DFT results

- tetragonal Cu$_3$GaSn$_4$Sr$_2$ in P-4m2, tetragonal: r2SCAN occupation n_3d per Cu atom 9.8, normalized first moment of the occupied Cu 3d projected density of states about E$_F$ -3.15 eV, occupation n_4s per Ga atom 1.2, normalized first moment of the occupied Ga 4s projected density of states about E$_F$ -6.84 eV, occupation n_4p per Ga atom 2.3, normalized first moment of the occupied Ga 4p projected density of states about E$_F$ -3.83 eV
- Sr2ZnO2Br2 in I4/mmm: r2SCAN+rVV10 occupation n_3d per Zn atom 9.9, normalized first moment of the occupied Zn 3d projected density of states about the VBM -6.19 eV, occupation n_2p per O atom 5.4, normalized first moment of the occupied O 2p projected density of states about the VBM -2.95 eV, occupation n_4p per Br atom 5.7, normalized first moment of the occupied Br 4p projected density of states about the VBM -3.75 eV
- monoclinic Ca$_3$Cr$_2$O$_{14}$Si$_4$ in C2/c, monoclinic: r2SCAN+U occupation n_3d per Cr atom 4.1, normalized first moment of the occupied Cr 3d projected density of states about the VBM -2.47 eV, occupation n_3p per Si atom 0.9, normalized first moment of the occupied Si 3p projected density of states about the VBM -6.44 eV, occupation n_2p per O atom 5.2, normalized first moment of the occupied O 2p projected density of states about the VBM -4.47 eV
- triclinic C$_{10}$H$_{16}$Cu$_2$I$_2$NP in P-1, triclinic: r2SCAN+rVV10 occupation n_2p per N atom 3.4, normalized first moment of the occupied N 2p projected density of states about the VBM -5.66 eV, occupation n_1s per H atom 0.7, normalized first moment of the occupied H 1s projected density of states about the VBM -6.20 eV, occupation n_3d per Cu atom 9.8, normalized first moment of the occupied Cu 3d projected density of states about the VBM -1.51 eV
- C6H6BrClKNO3S in P21/c: r2SCAN+rVV10 occupation n_3p per K atom 6.0, normalized first moment of the occupied K 3p projected density of states about the VBM -11.60 eV, occupation n_2p per C atom 2.8, normalized first moment of the occupied C 2p projected density of states about the VBM -4.83 eV, occupation n_2p per O atom 4.9, normalized first moment of the occupied O 2p projected density of states about the VBM -3.56 eV
- monoclinic Ca$_2$In$_7$Sn$_2$ in C2/m, monoclinic: r2SCAN occupation n_5s per In atom 1.3, normalized first moment of the occupied In 5s projected density of states about E$_F$ -5.02 eV, occupation n_5p per In atom 1.9, normalized first moment of the occupied In 5p projected density of states about E$_F$ -3.35 eV, occupation n_5s per Sn atom 1.6, normalized first moment of the occupied Sn 5s projected density of states about E$_F$ -6.93 eV
- monoclinic zinc tungsten oxide in C2/c, monoclinic: r2SCAN+rVV10 occupation n_3d per Zn atom 9.9, normalized first moment of the occupied Zn 3d projected density of states about the VBM -4.26 eV, occupation n_5d per W atom 3.1, normalized first moment of the occupied W 5d projected density of states about the VBM -4.27 eV, occupation n_2p per O atom 4.9, normalized first moment of the occupied O 2p projected density of states about the VBM -2.73 eV
- KPrSe₂O₈ in P2₁/c, monoclinic: r2SCAN occupation n_2p per O atom 4.9, normalized first moment of the occupied O 2p projected density of states about the VBM -1.99 eV